When rhombohedral Hg1 Mg1 O2 [R-3m] (at a pressure of 16 GPa) is calculated with MACE-MPA-0 (machine-learned potential), the volume is 12.1 Å³/atom.
We ran r²SCAN on monoclinic Ba2 Nb2 O7 [C2/m] (-1.5% [010] uniaxial strain) and found that its calculated smallest direct gap is 4.825 eV.
When RbScCdF6 [P312] is calculated with PBEsol, the formation energy is -3.12 eV/atom.
We ran PBEsol on layered LiCoO2 [R-3m] (+2.4% uniaxial strain along [1-100]) and found that its energy relative to the unstrained cell is 4.427 meV/atom and its uniaxial stress, positive in tension is 7.465 GPa.
When ScAgGa [P-6m2] (-0.75% uniaxial strain along [1-100]) is calculated with HSE06, the calculated band gap is 0.00 eV.
When tetragonal Br2 Cd1 F2 Rb2 [I4/mmm] (in the unit cell of Rb2CdF2Cl2) is calculated with SevenNet-0 (machine-learned potential), the lowest optical phonon at the zone centre (negative if imaginary) is 40.23 cm⁻¹.
When tetragonal Ba1 Pt1 Si3 [I4mm] is calculated with PBEsol, the resistivity from phonons at 300 K (in the basal plane) is 20.44 μΩ cm, the resistivity from phonons at 300 K (along c) is 34.21 μΩ cm, the electron-phonon coupling constant λ is 0.459 and the electrons' mean free path at 300 K is 7.559 nm. In the lab, Ba1 Pt1 Si3 (I4mm) shows an electron–phonon coupling constant of 0.5 (BaNiSn3 type, by McMillan's formula, assuming mu* = 0.13).
We ran HSE06 on rhombohedral In1 S1 Se1 Y1 [R3m] and found that its calculated band gap is 1.20 eV.
When RbAgF2 [R-3m] is calculated with BEEF-vdW, the hole mass (harmonic mean over directions) is 5.603 m_e, the shear modulus (Hill average) is 3.26 GPa, the Young's modulus (Hill average) is 9.13 GPa, the elastic constant C11 is 16.50 GPa and the elastic constant C12 is 9.22 GPa.
When trigonal Al2 C4 Mo3 V3 [P-3m1] (in the unit cell of Ta3Mo3Al2C4) is calculated with r²SCAN, the calculated band gap is 0.00 eV.
We ran HSE06 on tetragonal In1 Ni3 [I4/mmm] and found that its volume is 12.6 Å³/atom.
We ran HSE06 on orthorhombic Ir5 Pt1 [Cmmm] ((001) biaxial strain, ε = +2%) and found that its volume is 14.5 Å³/atom.
We ran r²SCAN on YPdZn2Al [Imm2] and found that its lowest optical phonon at the zone centre (negative if imaginary) is 93.17 cm⁻¹.
We ran HSE06 on cubic Hf1 Mg1 Pt1 Zn1 [F-43m] ((001) biaxial strain, ε = -1.5%) and found that its density of states within about 0.2 eV of the Fermi level is 0.348 states/eV per atom, its mean Fermi velocity is 5.006 10⁵ m/s, its energy relative to the unstrained cell is 2.953 meV/atom and its mean in-plane stress, positive in tension is -1.841 GPa.
We ran PET-OMat-S (machine-learned potential) on trigonal O6 Sn1 Sr1 Te1 [P312] and found that its lowest optical phonon at the zone centre (negative if imaginary) is 119.0 cm⁻¹.
We ran r²SCAN on cubic Al1 Hf1 Ni1 Ru1 [F-43m] and found that its volume is 14.6 Å³/atom.